DFT results

1. OH-terminated amorphous Al2O3 (7.2 OH nm⁻²), MoO2Br2 adsorbed on a full inhibitor layer of bis(dimethylamino)dimethylsilane (bound by SiMe2(NMe2)2 + H* → SiC4H12N* + C2H7N; 1.8 per nm²), less one molecule per cell,, surface cell area 1.11 nm², p = 10 Pa: transition-state theory on HSE06-D3(BJ)//r²SCAN+rVV10 (remark: not checked against measurements; one patch of a glass that a learned potential made; the slab has a lower form; with estimated vibrations) log10 of the equilibrium fractional coverage by the intact molecule, ignoring reactions (400 °C) -1.7